Compound & Symmetry & Theory & Remark & Energy of formation [eV/atom] & lab value \\
\hline
NbPSe & Immm & DFT (PBE) & doubtful: it includes the strain energy of another functional's geometry & -0.72 & - \\
MnFeIn$_4$O$_8$ & F$\bar{4}$3m, No. 216 & DFT (PBE) & not the ground state; doubtful: it includes the strain energy of another functional's geometry & -1.50 & - \\
vacancy-ordered double perovskite rubidium chloroplatinate & Fm$\bar{3}$m, No. 225 & DFT (PBE) & - & -1.27 & formation enthalpy = -1245.6 kJ/mol (298 K) \\
indium monoiodide & Cmcm, No. 63 & DFT (PBE) & - & -0.65 & formation enthalpy = -116.3 kJ/mol (298 K) \\